DFT results

[r2SCAN] Hf₆N in P3̄1m: ε″ (interband, 0.5 eV) = 42, ε″ (interband, 0.75 eV) = 48, ε″ (interband, 1 eV) = 39, ε″ (interband, 1.25 eV) = 26, ε″ (interband, 1.5 eV) = 22, ε″ (interband, 2 eV) = 20
[r2SCAN] SrPdAgSn2 in I-4m2: ε″ (interband, 0.5 eV) = 35, ε″ (interband, 0.75 eV) = 15, ε″ (interband, 1 eV) = 12, ε″ (interband, 1.25 eV) = 11, ε″ (interband, 1.5 eV) = 9.9, ε″ (interband, 2 eV) = 7.0
[r²SCAN+rVV10] Ba₃Ni₂Sb₄ in C2/m: ε″ (interband, 3 eV) = 7.6, ε″ (interband, 5 eV) = 6.8
[r2SCAN] V₂Fe₃Rh₃ in Pmmm: ε″ (interband, 0.5 eV) = 55, ε″ (interband, 0.75 eV) = 38, ε″ (interband, 1 eV) = 30, ε″ (interband, 1.25 eV) = 31, ε″ (interband, 1.5 eV) = 37, ε″ (interband, 2 eV) = 44
[r2SCAN] Ba₂Au₆ZnSn in C2/m: ε″ (interband, 0.5 eV) = 74, ε″ (interband, 0.75 eV) = 54, ε″ (interband, 1 eV) = 39, ε″ (interband, 1.25 eV) = 27, ε″ (interband, 1.5 eV) = 21, ε″ (interband, 2 eV) = 15
[r2SCAN] BaMg3Zn2 in C2/m: ε″ (interband, 0.5 eV) = 92, ε″ (interband, 0.75 eV) = 53, ε″ (interband, 1 eV) = 35, ε″ (interband, 1.25 eV) = 22, ε″ (interband, 1.5 eV) = 20, ε″ (interband, 2 eV) = 16
[r2SCAN] HfTiP₂ in P6₃mc: ε″ (interband, 3 eV) = 11, ε″ (interband, 5 eV) = 9.6
[r2SCAN] Sr₂IrZn₃Ga₄ in P4̄m2: ε″ (interband, 0.5 eV) = 71, ε″ (interband, 0.75 eV) = 44, ε″ (interband, 1 eV) = 38, ε″ (interband, 1.25 eV) = 25, ε″ (interband, 1.5 eV) = 30, ε″ (interband, 2 eV) = 12
[r2SCAN] SrRuZn3 in Pm-3m: ε″ (interband, 3 eV) = 4.3, ε″ (interband, 5 eV) = 8.2
[r2SCAN] Y₂IrZn in P2₁/m: ε″ (interband, 3 eV) = 12, ε″ (interband, 5 eV) = 6.0
[r2SCAN] La₂PtZn in P2₁/m: ε″ (interband, 0.5 eV) = 85, ε″ (interband, 0.75 eV) = 52, ε″ (interband, 1 eV) = 40, ε″ (interband, 1.25 eV) = 31, ε″ (interband, 1.5 eV) = 22, ε″ (interband, 2 eV) = 10
[r2SCAN] Ti₂S₃ (dititanium trisulfide) in P3̄1c: ε″ (interband, 0.5 eV) = 28, ε″ (interband, 0.75 eV) = 25, ε″ (interband, 1 eV) = 25, ε″ (interband, 1.25 eV) = 15, ε″ (interband, 1.5 eV) = 9.2, ε″ (interband, 2 eV) = 6.4
[r2SCAN] Rh₅Cu in P4/mmm: ε″ (interband, 0.5 eV) = 201, ε″ (interband, 0.75 eV) = 106, ε″ (interband, 1 eV) = 71, ε″ (interband, 1.25 eV) = 56, ε″ (interband, 1.5 eV) = 45, ε″ (interband, 2 eV) = 27
[r2SCAN] Ca5Al2 in Ibam: ε″ (interband, 0.5 eV) = 39, ε″ (interband, 0.75 eV) = 38, ε″ (interband, 1 eV) = 34, ε″ (interband, 1.25 eV) = 32, ε″ (interband, 1.5 eV) = 28, ε″ (interband, 2 eV) = 14
[r2SCAN] Zn₃Sn in P1̄: ε″ (interband, 3 eV) = 13, ε″ (interband, 5 eV) = 2.2
[r2SCAN] Ca₂Pt₃AgSn₄ in P4̄m2: ε″ (interband, 0.5 eV) = 89, ε″ (interband, 0.75 eV) = 44, ε″ (interband, 1 eV) = 25, ε″ (interband, 1.25 eV) = 19, ε″ (interband, 1.5 eV) = 17, ε″ (interband, 2 eV) = 12
[r2SCAN] BaRh₄Sn₆ in I4̄2m: ε″ (interband, 3 eV) = 16, ε″ (interband, 5 eV) = 9.2
[r2SCAN] MnFe3 in Pm-3n: ε″ (interband, 0.5 eV) = 53, ε″ (interband, 0.75 eV) = 30, ε″ (interband, 1 eV) = 32, ε″ (interband, 1.25 eV) = 45, ε″ (interband, 1.5 eV) = 50, ε″ (interband, 2 eV) = 26
[r2SCAN] HfZn3 in Cmcm: ε″ (interband, 0.5 eV) = 39, ε″ (interband, 0.75 eV) = 28, ε″ (interband, 1 eV) = 26, ε″ (interband, 1.25 eV) = 28, ε″ (interband, 1.5 eV) = 24, ε″ (interband, 2 eV) = 21
[r2SCAN] DySnGe in Cmcm: ε″ (interband, 0.5 eV) = 57, ε″ (interband, 0.75 eV) = 38, ε″ (interband, 1 eV) = 23, ε″ (interband, 1.25 eV) = 21, ε″ (interband, 1.5 eV) = 20, ε″ (interband, 2 eV) = 17
[r2SCAN] Mg₆Cu₁₆Si₇ in Fm3̄m: ε″ (interband, 3 eV) = 19, ε″ (interband, 5 eV) = 5.4
[r2SCAN] WMo3 in Immm: ε″ (interband, 0.5 eV) = 21, ε″ (interband, 0.75 eV) = 22, ε″ (interband, 1 eV) = 21, ε″ (interband, 1.25 eV) = 18, ε″ (interband, 1.5 eV) = 21, ε″ (interband, 2 eV) = 30
[r2SCAN] MgTi4Zn5 in P4/mmm: ε″ (interband, 3 eV) = 16, ε″ (interband, 5 eV) = 6.9
[r²SCAN+rVV10] In₆SnBi₄ in P6̄m2: ε″ (interband, 3 eV) = 11, ε″ (interband, 5 eV) = 2.5